Computed values

- slab of AlN(0001) passivated with NH2 on ¾ of its uppermost Al atoms and NH3 on the remaining ¼, at an added HF coverage of 8.0 per nm², cell area 1.00 nm²: r2SCAN+rVV10 (remark: the polar slab has an unscreened field) pre-modification mean Bader charge, lifted surface N bonded to 1 added H -1.51 e, Bader charge after modification (mean), lifted surface N bonded to 1 added H -1.14 e
- initially bare Al(110), after adsorbing 26.7 H per nm², 0.90 nm² cell: r2SCAN+rVV10 (remark: a rebuilt layer, which a real surface needn't reach) ⟨q_Bader⟩ before modification, surface Al sites taking up 1 added H 0.07 e, Q_Bader (mean, after modification) of surface Al bonded to 1 added H 0.28 e, initial mean bond distance to back-bonded Al neighbors, intact bonds, for surface Al that takes up 1 added H 2.835 Å, mean d(Al–Al) of intact back bonds, post-modification, surface Al with 1 added H 2.784 Å
- HCl-adsorbed a-HfO2 (10.0 HCl/nm², initially bare surface), cell area 1.20 nm²: r2SCAN+rVV10 (remark: a rebuilt layer, which a real surface needn't reach; one patch of a glass that a learned potential made) ⟨q_Bader⟩ before modification, surface Hf sites taking up 1 added Cl 2.67 e, Q_Bader (mean, after modification) of surface Hf bonded to 1 added Cl 2.71 e, ⟨d(Hf–O)⟩ of the intact back bonds before modification for surface Hf bonded to 1 of the added Cl atoms 2.136 Å, final mean length of surviving Hf–O back bonds at surface Hf coordinated by 1 added Cl 2.142 Å
- initially bare Ru(0001), after adsorbing 11.9 N per nm², 0.76 nm² cell: r2SCAN+rVV10 (remark: a rebuilt layer, which a real surface needn't reach) ⟨q_Bader⟩ before modification, surface Ru sites taking up 1 added N -0.01 e, Q_Bader (mean, after modification) of surface Ru bonded to 1 added N 0.30 e, initial mean bond distance to back-bonded Ru neighbors, intact bonds, for surface Ru that takes up 1 added N 2.659 Å, mean d(Ru–Ru) of intact back bonds, post-modification, surface Ru with 1 added N 2.680 Å